DFT results

HSE06 hybrid DFT predicts that the point defect Nb_i in diamond cubic silicon (charge 0, spin 1/2, about C3v symmetry, nucleus: Si with 4 Si at 2.35 to 2.48 Å and 1 Nb at 2.74 Å, 2.74 Å from the atom with the most spin, mean of 3 alike) (remark: sensitive to the k-mesh; the isotropic part lacks core polarization) has an isotropic hyperfine constant a(²⁹Si) of -7.99 MHz and a b(²⁹Si) (A∥ = a + 2b) of -9.48 MHz. PBEsol on HSE06 geometries predicts that Cu on Si's site in 4H-SiC (P63mc) (4H polytype, charge -2, spin 1/2, on the hexagonal site of Si, about Cs symmetry, nucleus: Si with 4 C at 1.81 to 1.91 Å, 3.06 Å from the atom with the most spin, mean of 2 alike) (remark: the isotropic part lacks core polarization) has an isotropic hyperfine constant a(²⁹Si) of -10.8 MHz and a b(²⁹Si) (A∥ = a + 2b) of -0.82 MHz.